Simulation summary

monoclinic hafnia, substitutional arsenic impurity at the hafnium site, net charge +1 per defect, number density 1 x 10^20/cm^3, scattering by free charge carriers excluded
functional: r2SCAN + T-matrix and Boltzmann transport
remark: this method missed its lab check on dopants that give free carriers; the defect's scattering is probably a little low; the host's anharmonic force constants fit less well than usual
average phonon-defect scattering rate at 1.5 THz due to force-constant changes only: 2.0 ns⁻¹
average phonon-defect scattering rate at 2 THz due to force-constant changes only: 9.6 ns⁻¹
average phonon-defect scattering rate at 3 THz due to force-constant changes only: 63 ns⁻¹
average phonon-defect scattering rate at 4 THz due to force-constant changes only: 65 ns⁻¹
average phonon-defect scattering rate at 6 THz due to force-constant changes only: 78 ns⁻¹
average phonon-defect scattering rate at 8 THz due to force-constant changes only: 120 ns⁻¹

bixbyite In2O3 [Ia-3], Cr on In's site, C2-symmetric In site, neutral, 3 unpaired electrons, 1e20 defects/cm³
functional: r2SCAN + T-matrix and Boltzmann transport
remark: this method missed its lab check; leaves out scattering by the defect's spin or reorientation
average phonon-defect scattering rate at 0.5 THz due to force-constant changes only: 0.0036 ns⁻¹
average phonon-defect scattering rate at 1 THz due to force-constant changes only: 0.063 ns⁻¹
average phonon-defect scattering rate at 1.5 THz due to force-constant changes only: 0.36 ns⁻¹
average phonon-defect scattering rate at 2 THz due to force-constant changes only: 1.4 ns⁻¹
average phonon-defect scattering rate at 3 THz due to force-constant changes only: 9.5 ns⁻¹
average phonon-defect scattering rate at 4 THz due to force-constant changes only: 17 ns⁻¹